{"formula": "AlIn3NPAs2", "sg": "Amm2", "xc": "hybrid DFT (HSE06)", "remark": "doubtful: it includes the strain energy of another functional's geometry", "Al4NPAs2–In4NPAs2 mixing energy (Amm2 endmembers as reference) [meV/atom]": 77.13}